Simulation summary

formula	symmetry	system	method	remark	result
HfZrO4	Cmmm	Cu on Zr's site, in the growth that favours it most, with chemical potentials relative to the elements of -0.47 eV for Cu and -9.04 eV for Zr	r2SCAN with HSE06 band edges	the host itself is unstable; the chemical potentials are unsure; not checked against measurements	ΔE$_{f}$(q = -3) with the Fermi energy at the VBM 9.76 eV; defect formation energy at mid-gap 0.76 eV
tellurobismuthite (bismuth telluride)	-	Pd$_{\mathrm{i}}$, optimal growth conditions for doping, Pd at -0.54 eV on a chemical-potential scale where the pure element is 0	r2SCAN+rVV10 with HSE06 band edges	a lower state may be missing; the defect may not keep this charge in a larger cell; not checked against measurements	ΔE$_{f}$(q = +3) with the Fermi energy at the VBM 1.16 eV
zinc blende ZnS	F$\bar{4}$3m, no. 216	P$_{\mathrm{S}}$, best-case growth conditions for incorporation, μ_P = -0.4 eV and μ_S = -1.77 eV with the elemental standard states as zero	r2SCAN with HSE06 band edges + a polaron self-interaction correction	not checked against measurements	ΔE$_{f}$(q = 0) with the Fermi energy at the VBM 1.19 eV
PbZrO3	Pbam	Ru on Zr's site, in the growth that favours it most, with chemical potentials relative to the elements of 0 eV for Ru and -7.58 eV for Zr	r2SCAN with HSE06 band edges	not checked against measurements	ΔE$_{f}$(q = +4) with the Fermi energy at the VBM -2.55 eV; ΔE$_{f}$(q = +3) with the Fermi energy at the VBM -2.17 eV; ΔE$_{f}$(q = +2) with the Fermi energy at the VBM -1.73 eV; ΔE$_{f}$(q = +1) with the Fermi energy at the VBM -1.20 eV; ΔE$_{f}$(q = 0) with the Fermi energy at the VBM 0.53 eV; ΔE$_{f}$(q = -1) with the Fermi energy at the VBM 2.82 eV
ordered In$_{0.25}$Al$_{0.75}$P	P$\bar{4}$3m, no. 215	Cu$_{\mathrm{In}}$, chemically ordered alloy, growth conditions giving the lowest formation energy, Δμ(Cu) = -0.08 eV, Δμ(In) = -0.54 eV with respect to elemental Cu and In	r2SCAN with HSE06 band edges	the defect may not keep this charge in a larger cell; not checked against measurements	ΔE$_{f}$(q = +2) with the Fermi energy at the VBM 2.52 eV
GaAlSb2	P-4m2	Cl on Sb's site, an ordered alloy, in the growth that favours it most, with chemical potentials relative to the elements of -2.45 eV for Cl and -0.41 eV for Sb	r2SCAN+rVV10 with HSE06 band edges	the defect may not keep this charge in a larger cell; not checked against measurements	ΔE$_{f}$(q = -3) with the Fermi energy at the VBM 6.68 eV
cristobalite-like germanium diselenide	I$\bar{4}$2d, no. 122	Mo$_{\mathrm{i}}$, chemical potentials referenced to the elemental phases	HSE06	a lower state may be missing; a hybrid suits this metal reservoir poorly; not checked against measurements	ΔE$_{f}$(q = -2) with the Fermi energy at the VBM 5.74 eV; ΔE$_{f}$(q = -3) with the Fermi energy at the VBM 7.67 eV
MgZn3Se4	P-43m	La on Zn's site, an ordered alloy, in the growth that favours it most, with chemical potentials relative to the elements of -3.31 eV for La and -0.01 eV for Zn	r2SCAN with HSE06 band edges	not converged with the cell's size; not checked against measurements	ΔE$_{f}$(q = +1) with the Fermi energy at the VBM 0.04 eV; ΔE$_{f}$(q = -1) with the Fermi energy at the VBM 5.87 eV; defect formation energy at mid-gap 1.36 eV
YAG (Y3Al5O12)	Ia-3d	P on O's site, with the pure elements as reservoirs	HSE06	an unsure finite-size correction; not checked against measurements	ΔE$_{f}$(q = +7) with the Fermi energy at the VBM -8.48 eV
alpha-arsenic selenide	-	Re$_{\mathrm{As}}$, Wyckoff 4e site, 3 Se neighbours at a mean 2.43 Å, Δμ_Re = 0 eV, Δμ_As = 0 eV	r2SCAN+rVV10 with HSE06 band edges	a lower state may be missing; an unsure finite-size correction; not checked against measurements	ΔE$_{f}$(q = +4) with the Fermi energy at the VBM 1.70 eV
ordered ZnSe$_{0.25}$S$_{0.75}$	P$\bar{4}$3m, no. 215	Cl$_{\mathrm{i}}$, ordered phase of the alloy, optimal growth conditions for incorporation, Cl chemical potential -1.22 eV relative to its elemental reference	r2SCAN with HSE06 band edges	a lower state may be missing; not checked against measurements	ΔE$_{f}$(q = 0) with the Fermi energy at the VBM 3.48 eV; ΔE$_{f}$(q = -1) with the Fermi energy at the VBM 4.87 eV
luzonite Ga$_{0.75}$Al$_{0.25}$As	P$\bar{4}$3m, no. 215	Be$_{\mathrm{Ga}}$, chemically ordered alloy, growth conditions giving the lowest formation energy, Δμ(Be) = -0.1 eV, Δμ(Ga) = -0.6 eV with respect to elemental Be and Ga	r2SCAN with HSE06 band edges + a hydrogenic model with r2SCAN's band mass	not checked against measurements	ΔE$_{f}$(q = 0) with the Fermi energy at the VBM 0.62 eV
InAl3As4	P-43m	Nb on Al's site, an ordered alloy, in the growth that favours it most, with chemical potentials relative to the elements of -0.8 eV for Nb and -0.47 eV for Al	r2SCAN with HSE06 band edges	not checked against measurements	ΔE$_{f}$(q = +2) with the Fermi energy at the VBM 1.33 eV; ΔE$_{f}$(q = +1) with the Fermi energy at the VBM 1.55 eV; ΔE$_{f}$(q = 0) with the Fermi energy at the VBM 2.36 eV; ΔE$_{f}$(q = -1) with the Fermi energy at the VBM 4.44 eV; ΔE$_{f}$(q = -2) with the Fermi energy at the VBM 7.12 eV; ΔE$_{f}$(q = -3) with the Fermi energy at the VBM 9.71 eV
AlSb	F-43m	I on Sb's site, in the growth that favours it most, with chemical potentials relative to the elements of -1.06 eV for I and -0.48 eV for Sb	r2SCAN+rVV10 with HSE06 band edges	not checked against measurements	ΔE$_{f}$(q = +2) with the Fermi energy at the VBM 0.51 eV; ΔE$_{f}$(q = +1) with the Fermi energy at the VBM 1.74 eV; ΔE$_{f}$(q = 0) with the Fermi energy at the VBM 2.93 eV; ΔE$_{f}$(q = -1) with the Fermi energy at the VBM 4.76 eV; ΔE$_{f}$(q = -2) with the Fermi energy at the VBM 6.56 eV; ΔE$_{f}$(q = -3) with the Fermi energy at the VBM 8.88 eV
ordered Sc$_{0.125}$Al$_{0.875}$N	Cm, no. 8	Pd$_{\mathrm{Sc}}$, chemically ordered alloy, growth conditions giving the lowest formation energy, Δμ(Pd) = -0.13 eV, Δμ(Sc) = -3.33 eV with respect to elemental Pd and Sc	r2SCAN with HSE06 band edges	the host itself is unstable; the chemical potentials are unsure; an unsure finite-size correction; not checked against measurements	ΔE$_{f}$(q = +3) with the Fermi energy at the VBM 1.28 eV; ΔE$_{f}$(q = -3) with the Fermi energy at the VBM 15.26 eV
CdI2-type hafnium disulfide	-	Ag$_{\mathrm{i}}$, optimal growth conditions for doping, Ag at 0 eV on a chemical-potential scale where the pure element is 0	r2SCAN+rVV10 with HSE06 band edges + a hydrogenic model with r2SCAN's band mass	a lower state may be missing; not checked against measurements	ΔE$_{f}$(q = 0) with the Fermi energy at the VBM 0.96 eV